compound; case; method; result
CHCCH* dissociation to CHCC* + H* at the (111) surface of molybdenum; -; rev-vdW-DF2; "d(C–H) at the transition state for the bond being cleaved 1.50 Å; imaginary frequency of the transition state (magnitude, rigid slab) 1020 1/cm; q_ads(TS), net Bader charge -1.83 e; ZPE correction to the forward barrier -0.16 eV"
the reaction CH3C(CH)OH* → CH3C(C)OH* + H* on Ru(0001); -; rev-vdW-DF2; "d(C–H) at the transition state for the bond being cleaved 1.51 Å; imaginary frequency of the transition state (magnitude, rigid slab) 746 1/cm; q_ads(TS), net Bader charge -0.34 e; ZPE correction to the forward barrier -0.11 eV"
Rh(acac)2(ad) + O(ad) → Rh(CH3C(O)CHC(CH2)O)(acac)(ad) + OH(ad) on the (111) face of rhodium; acac: acetylacetonate; rev-vdW-DF2; "d(C–H) at the transition state for the bond being cleaved 1.43 Å; d_TS(H-O), forming bond 1.17 Å; imaginary frequency of the transition state (magnitude, rigid slab) 1030 1/cm; q_ads(TS), net Bader charge -1.15 e; ZPE correction to the forward barrier -0.13 eV"
CH3CH(CH2)NC(CH3)NCH(CH3)CH3* + O* → CH3CH(CH)NC(CH3)NCH(CH3)CH3* + OH* on Co(0001); -; rev-vdW-DF2; "d(C–H) at the transition state for the bond being cleaved 1.50 Å; d_TS(H-O), forming bond 1.27 Å; imaginary frequency of the transition state (magnitude, rigid slab) 1601 1/cm; q_ads(TS), net Bader charge -1.76 e; ZPE correction to the forward barrier -0.15 eV"
cyclo[CH2CH2CH2CH2CH2CH2CH2CH2]* → cyclo[CH2CH2CH2CH2CH2CH2CH2CH]* + H* on Ir(211); -; rev-vdW-DF2; "d(C–H) at the transition state for the bond being cleaved 1.52 Å; imaginary frequency of the transition state (magnitude, rigid slab) 761 1/cm; q_ads(TS), net Bader charge 0.08 e; ZPE correction to the forward barrier -0.10 eV"